DFT results

* Ti₅Nb₂C₆N (space group No. 1), neutral N-on-C antisite (site 4 of 6), supercell size: 28 atoms: PBEsol density of states within about 0.4 eV of the Fermi level 0.302 states/eV per atom
* Al₄Si (aluminum silicide) (space group No. 87), (100) facet, 12.5 Å thin film: PBEsol surface energy 1.14 J/m²
* Y-Ni-Sn compound YNiSn (space group No. 189), (10-10) facet, 12.5 Å thin film: r2SCAN+rVV10 work function 3.36 eV
* Cu4CoSnSiS7 (space group P1): r2SCAN (remark: not the ground state) mean distance from Sn to its 4 nearest neighbours 2.446 Å
* Sc-Mo-Al compound ScMo₂Al₄ (space group No. 139), (101) facet, 16.5 Å thin film: HSE06 density of states within about 0.2 eV of the Fermi level 0.312 states/eV per atom
* SrCaIr2Si2 (space group P4mm), neutral Ir-on-Si antisite (site 2 of 2), 24-atom cell: r2SCAN-L density of states within about 0.4 eV of the Fermi level 0.506 states/eV per atom
* Y-Co-Sn compound YCoSn (space group No. 62): r2SCAN lattice constant a 7.308 Å, lattice constant b 4.532 Å, lattice constant c 7.277 Å
* TaSe₂ (tantalum selenide) (space group No. 187), Ga-on-Ta substitution (site 3 of 3), sublattice concentration 1/12: HSE06+D3(BJ) substitution energy 2.88 eV
* Zr6PdSe2, (10-10) film, about 13 Å thick (on the ordered crystal's own axes): HSE06 density of states within about 0.2 eV of the Fermi level 0.685 states/eV per atom
* CuBSe₂ (space group No. 33), (010) facet, 7.3 Å thin film: r2SCAN surface energy 0.25 J/m²
* Ca₉Bi₃N₂ (calcium bismuth nitride) (space group No. 164), neutral N monovacancy, supercell size: 28 atoms: r2SCAN+SOC density of states within about 0.4 eV of the Fermi level 0.486 states/eV per atom
* ScF₃ (scandium fluoride) (space group No. 167), neutral H interstitial, supercell size: 32 atoms: PBEsol (remark: doubtful) largest spin moment on one atom 0.831 μB
* β-MoGe₂ (space group No. 139), Be-on-Ge substitution, sublattice concentration 1/18: r2SCAN density of states within about 0.4 eV of the Fermi level 0.284 states/eV per atom
* Pt-Cu-Al compound PtCuAl₆ (space group No. 47), Zn-on-Al substitution (site 1 of 3), sublattice concentration 1/24: r2SCAN (remark: doubtful) substitution energy 0.30 eV
* Y-Pt-Ag compound Y₅Pt₂Ag (space group No. 69), Co-on-Pt substitution, sublattice concentration 1/8: PBEsol density of states within about 0.4 eV of the Fermi level 1.024 states/eV per atom
* antiferroelectric NaCN, (001) facet, 19.4 Å thin film: PBEsol surface energy 0.48 J/m²